monoclinic KGaSe2 (C2/c, monoclinic) by WC → electron effective mass 0.24 mₑ
tetragonal CuZnHgBTe4 (I-4, tetragonal) by PBEsol → electron effective mass 0.06 mₑ
rhombohedral PdHgF6 (R-3, rhombohedral) by TASK → electron effective mass 2.70 mₑ
ScInAl2N4 (P2/m) by TASK (remark: doubtful) → electron effective mass 0.59 mₑ